According to PBE0-D3(BJ)//ωB97X-D3(BJ), the gas-phase ion-pair formation e⁻ + Nb(OMe)3 → Nb(OMe)2⁺ + OCH3⁻ + e⁻ (remark: not checked against measurements) has a thermochemical threshold energy at 0 K of 9.14 eV.
At the PBE0-D3(BJ)//ωB97X-D3(BJ) level, the gas-phase dissociative ionization e⁻ + nBu → 1-C4H8 + H⁺ + 2 e⁻ (parent molecule: butyl radical) (remark: not checked against measurements) shows a thermochemical threshold energy at 0 K of 15.14 eV.